At the DFT-LDA level, ordered Ba0.5Sr0.5HfO3 (space group P4/mmm, no. 123) (remark: doubtful) shows a hole mass (harmonic mean over directions) of 1.195 m_e. According to GGA-PBEsol, Ga3PAs2 (space group Cc, no. 9) (biaxial ε∥ = +1.5%, (010) plane) has a hole mass (harmonic mean over directions) of 0.104 m_e, an energy relative to the unstrained cell of 4.585 meV/atom and a mean in-plane stress, positive in tension of 2.339 GPa. According to DFT-LDA, ordered Mg0.25Cd0.5Zn0.25O (space group P3m1, no. 156) (remark: doubtful: the gap is so narrow that the bands may be inverted) has a hole mass (harmonic mean over directions) of 0.260 m_e. At the DFT-LDA level, Cs3TaO8 (space group I-42m, no. 121) (biaxial ε∥ = -1.5%, (110) plane) (remark: doubtful) shows a hole mass (harmonic mean over directions) of 3.897 m_e. According to GGA-PBE, Mn2PI (space group Cm, no. 8) (-2% uniaxial strain parallel to [100]) (remark: doubtful) has a hole mass (harmonic mean over directions) of 0.433 m_e. At the r²SCAN+rVV10 level, ZrHf2S4Se2 (space group P3m1) (+0.5% biaxial strain in the (0001) plane) shows a hole mass (harmonic mean over directions) of 0.338 m_e. According to DFT-LDA, K2FCl (space group P4/mmm) has a hole mass (harmonic mean over directions) of 1.925 m_e. According to PBE+D3(BJ), ordered GaSe0.5S0.5 (space group R3m, no. 160) (+3.38% shear, axes [1-100] and [0001]) has a hole mass (harmonic mean over directions) of 0.308 m_e, an energy relative to the unstrained cell of 0.954 meV/atom and a shear stress of 0.413 GPa. According to GGA-PBE, Cd6HgSeTe6 (space group Cm, no. 8) (remark: doubtful: the gap is so narrow that the bands may be inverted) has a hole mass (harmonic mean over directions) of 0.080 m_e. At the r2SCAN meta-GGA level, ordered SnGe0.5Si1.5N4 (space group Pm, no. 6) (-2.4% uniaxial strain parallel to [001]) (remark: doubtful) shows a hole mass (harmonic mean over directions) of 2.093 m_e. At the r²SCAN+D3(BJ) level, Li4GeO4 (lithium orthogermanate) (space group Cmcm, no. 63) shows a hole mass (harmonic mean over directions) of 1.971 m_e. According to r²SCAN+rVV10, LaScO3 (space group P3m1) has a hole mass (harmonic mean over directions) of 1.991 m_e. According to r²SCAN+D3(BJ), Hf3ZrS5Se3 (space group Cm) (-0.5% biaxial strain in the (100) plane) has a hole mass (harmonic mean over directions) of 0.298 m_e, an energy relative to the unstrained cell of 0.624 meV/atom and a mean in-plane stress, positive in tension of -0.839 GPa. At the GGA-PBEsol level, ScPb2NbO6 (space group Pmm2) (remark: doubtful) shows a hole mass (harmonic mean over directions) of 0.544 m_e. At the GGA-PBEsol level, moganite (silicon dioxide) (+2% uniaxial strain parallel to [001]) (remark: doubtful) shows a hole mass (harmonic mean over directions) of 2.996 m_e. At the GGA-PBEsol level, rhombohedral aluminium carbide (biaxial ε∥ = +3%, (0001) plane) shows a hole mass (harmonic mean over directions) of 0.695 m_e, an energy relative to the unstrained cell of 25.74 meV/atom and a mean in-plane stress, positive in tension of 11.28 GPa.